Computed values

CaCu₂GeS₄ (I4̄2m) by DFT-r2SCAN -> atomic volume 20.4 Å^3/atom
BaTeCl6 (C2) by WC (remark: doubtful) -> atomic volume 28.0 Å^3/atom
AlCuIrNi (Pmmm) by DFT-r2SCAN -> density of states within about 0.2 eV of the Fermi energy 0.699 states/eV per atom, ⟨vF⟩ 3.465 10⁵ m/s
Sc3Cu2Zn (P4/mmm) by r²SCAN+SOC -> formation energy -0.33 eV atom⁻¹
Bi2SbS4 (Imma) by PET-OMat-S (machine-learned potential) -> bulk modulus B 47 GPa
AuCNb₂ (P6₃/mmc), (112̄0)-plane biaxial strain: +3%, cell clamped out of plane by MS-B86bl -> density of states within about 0.2 eV of the Fermi energy 0.556 states/eV per atom
BaBiO₆PbSn (F4̄3m) by MACE-MPA-0 (machine-learned potential) -> formation energy -1.71 eV atom⁻¹
MgIn2SiO6 (R-3), on the lattice of MgY2SiO6 by MACE-MPA-0 (machine-learned potential) -> bulk modulus B 147 GPa
GeLi₂S₄Sn (Cm), biaxial ε∥ = -1%, (100) plane by PET-OMat-S (machine-learned potential) -> atomic volume 21.8 Å^3/atom
monoclinic aluminum niobate, +1.6% [010] uniaxial strain by DFT-r2SCAN (remark: doubtful) -> hole eff. mass (directional harmonic avg.) 3.057 m₀
N₃Sc₂Ti (Cmmm) by DFT-HSE06 -> formation energy -1.98 eV atom⁻¹
K2Au2TiSe4 (C222) by rSCAN -> energy at which optical absorption first reaches 10 per micrometre 1.972 eV, reflectance R at λ = 589 nm 31.59 %, optical constant n at 589 nm 3.382, k (589 nm) 0.757, optical constant n at 193 nm 2.052, k (193 nm) 1.289
TiNi5 (Cmmm) by r²SCAN+rVV10 -> formation energy -0.26 eV atom⁻¹
Ag₂CuIn₂ (I4mm) by DFT-HSE06 -> formation energy 0.03 eV atom⁻¹
Ga₂La₃Rh₂Zn (Imm2) by DFT-HSE06 (remark: doubtful: it includes the strain energy of another functional's geometry) -> energy relative to the Amm2 ordering 0.743 meV atom⁻¹
Li2CdSiS2Se2 (Cc), -0.75% biaxial strain in the (001) plane by DFT-PBEsol -> hole eff. mass (directional harmonic avg.) 0.835 m₀, ΔE vs. the undeformed cell 0.679 meV atom⁻¹, average in-plane stress (tensile positive) -0.603 GPa